NpOI [P4/nmm], 2D form, 3 monolayers | r²SCAN+D3(BJ) | largest single-site spin moment (m_max): 3.359 μB
ZrPdSi [Pnma], substitutional Bi impurity at the Zr site, substitution level 1/8 | HSE06 | calculated energy of the lowest unoccupied state relative to the highest occupied state: 0.000 eV
RbAlS2 (110) [Ama2], film thickness 5.2 Å | N12 (remark: doubtful: it includes the strain energy of another functional's geometry) | surface energy per unit area: 0.45 J m⁻²
K5AuBi2 [R-3m], neutral K vacancy (next to 6 Bi and 8 K), 32-atom cell, from the pure elements | PET-OMat-S (machine-learned potential) | energy of formation: 0.45 eV
YSc3Cu4 [P4/mmm] | optPBE-vdW (remark: doubtful: the average over energy may be far from the value at the Fermi level itself, and can even change the other way) | electronic density of states near the Fermi level (within about 0.4 eV): 0.843 states/eV per atom
K2CuAgHf2S6 [Amm2] | r2SCAN (remark: doubtful: the cell and its end members may not have kept one structure) | energy of mixing ΔE_mix (reference states: KCuHfS3 and KAgHfS3, both in space group Cmcm): 2.849 meV atom⁻¹
ordered In0.25Al0.625Ga0.125Sb0.25As0.75 [Fmm2] | PET-OMat-S (machine-learned potential) | formation energy per atom: -0.30 eV per atom
beta-antimony(III) oxide | HSE06@PBE | calculated bandgap: 3.10 eV [experiment: optical gap 3.3 eV (orthorhombic)]
RbCuC2 [P4_2/mmc], substitutional N impurity at the C site, substitution level 1/16 | r²SCAN+rVV10 | substitutional energy: -0.81 eV
Zr5S8 [C2/m], neutral Zr vacancy (site 1 of 3), 26-atom supercell, Zr-rich conditions | PET-MAD-S 1.6 (machine-learned potential) | energy of formation: 2.00 eV
Mg2Y3Au2AgIn [Amm2] | PBEsol (remark: without LO-TO splitting) | ω_max(Γ): 260 cm^-1
Ag3GaAl2 (010) [Pmmn], film thickness 17.5 Å | r2SCAN | surface energy per unit area: 0.98 J m⁻²
GaPOS3 [P1], neutral P-on-Ga antisite, 36-atom cell, from the pure elements | r²SCAN+rVV10 (remark: doubtful: it includes the strain energy of another functional's geometry) | energy of formation: 3.25 eV
PtAl5 [I4/mcm], substitutional Co impurity at the Pt site, substitution level 1/4 | MACE-MPA-0 (machine-learned potential) | substitutional energy: 0.81 eV
PtIn2 [Fm-3m], (311) surface, 9.6 Å film | r2SCAN | work function: 4.43 eV
WNi2Cu [P4/mmm] | WC (remark: doubtful: it includes the strain energy of another functional's geometry) | formation energy per atom: -0.01 eV per atom